Simulation summary

[r2SCAN molecular dynamics] slab of Si(100)-(2×1) with each dimer atom capped by one H and 5.1 caps per nm² subsequently exchanged for Br, recoil ejection of Br from the surface, kick along the outward normal to the Br atom, which has 1 Br-Si bond to the surface and is outermost, 1.18 nm² cell at 0 K, one trajectory after a recoil of 4.909 eV: kinetic energy of the Br along the normal (at 16.19 fs) = 4.03 eV, kinetic energy of the Br along the normal (at 33.79 fs) = 2.87 eV, kinetic energy of the Br along the normal (at 53.59 fs) = 1.88 eV, kinetic energy of the Br along the normal (at 79.99 fs) = 1.05 eV, kinetic energy of the Br along the normal (at 117.39 fs) = 0.65 eV
[LAK on r2SCAN geometries] a-InGaZnO (In:Ga:Zn = 2:2:1), O atom (bonded to 1 In and 2 Ga at 1.85 to 2.16 Å), defect-free, quenched sample 2 (remark: such values missed their lab check; a learned potential made the glass): quadrupole coupling C_Q of ¹⁷O = 5.08 MHz
[HISS] oxygen vacancy near the a-HfO2/a-In2O3 interface, 2.0 Å into the amorphous HfO2 from interface 1, total charge 0, reaction: the O vacancy + H2 → 2 H on its cations (remark: one path at one site in one model; the H2 is bound to the site; more than one step, with one saddle converged; not checked against measurements): reverse barrier = 1.47 eV
[LDA] polar orthorhombic (Pca21) HfO2 with Be on 6.25% of the cation sites and compensating vacancies on 3.12% of the O sites, stress-free, one quasi-random Hf30Be2O62 cell, single domain, axis 1 the long one and 3 along the polarization as counted from fluorite (remark: not checked against measurements): piezoelectric constant d33 = -2.0 pm/V, piezoelectric constant d31 = -1.3 pm/V, piezoelectric constant d32 = -1.7 pm/V, piezoelectric constant d15 = 0.8 pm/V, piezoelectric constant d24 = 10.3 pm/V, piezoelectric constant d33,f of a clamped film (along c) = -3.05 pm/V
[HSE06 on r2SCAN geometries] a-InGaZnO (In:Ga:Zn = 2:3:1), Zn atom (bonded to 4 O at 1.91 to 2.07 Å), defect-free, quenched sample 1 (remark: such values missed their lab check; a learned potential made the glass): quadrupole coupling C_Q of ⁶⁷Zn = -27.7 MHz
[RPBE//rev-vdW-DF2] COOH(ads) → CO(ads) + OH(ads) on Mo5Si3(110) with Si termination: activation barrier from the adsorbed reactant = 0.44 eV
[r2SCAN-D4//PBE0-D3(BJ)] the gas-phase reaction Si(NEtMe)4 + H2O → Si(NEtMe)3(OH) + HNEtMe (remark: not checked against measurements; the barrier from the reactants' complex may be much higher): activation enthalpy at 298 K (one step, from separated reactants) = 96.0 kJ/mol
[r2SCAN+rVV10] amorphous Al2O3 network, reaction Al-O + H2 → Al-H + H-O of one molecule with one Al-O bond, at one 1.79 Å bond picked as typical, with the attacked Al bonded to 5 O, and the leaving O to 3 Al at angles of 121° and 129° to the bond (remark: a learned potential made the glass): zero-point correction to the energy of the molecule beside the bond before it reacts (relative to the free gas and the empty glass) = 0.22 eV
[HSE] m-phase (P21/c) HfO2 containing 6.25 at.% Sr on a cation basis and compensating V_O on 3.12% of the O sites, with Sr successively filling adjacent cation planes parallel to (001) of the polar phase, stress-free, Hf30Sr2O62 cell (remark: not checked against measurements): mean optical permittivity = 4.17
[PBEsol (partly with r2SCAN force constants) + T-matrix and Boltzmann transport] cubic diamond (carbon), substitutional vanadium impurity, charge -1, 2 unpaired electrons, no free-carrier scattering, 1e20 defects/cm³ (remark: the same calculation in r2SCAN missed its lab check on dopants that give free carriers; leaves out scattering by the defect's spin or reorientation; from a small supercell, whose images affect the defect strongly): reduction of the lattice thermal conductivity at 300 K = 76 %, added thermal resistivity at 300 K = 1.4 m K/kW
[ωB97X-D3(BJ)] gaseous SiCl2(PMe3), name: dichloro(trimethylphosphine)silicon: zero-point energy = 3.240 eV
[r2SCAN+rVV10] Si0.5Ge0.5(100)-(2×1) surface, each dimer atom capped by one Cl, etch step (*Ge)(*GeCl)(*Si)SiCl + Cl2(g) → (*Ge)(*Si)SiCl2 + *GeCl2 (Cl2 breaking the Si-Ge dimer bond), 1.22 nm² cell (remark: one random arrangement of the alloy): Si-Cl distance at the transition state (a bond that the reaction forms) = 2.27 Å, Ge-Cl distance at the transition state (a bond that the reaction forms) = 3.93 Å, Cl-Cl distance at the transition state (a bond that the reaction breaks) = 2.41 Å, Si-Ge distance at the transition state (a bond that the reaction breaks) = 2.61 Å, lower bound on the transition state's imaginary frequency = 184 cm-1